Computed values

Calculations on ordered MgSc2Sn0.5Si1.5 (Amm2) with PET-OMat-S (machine-learned potential) yield a bulk modulus of 81 GPa.